DFT-PBEsol gives Mn solute diffusion in the bcc Mo lattice (remark: the same calculation in r2SCAN missed its lab check) a migration barrier of the pair of substitutional Mn and a vacancy on Mo sites of 1.07 eV.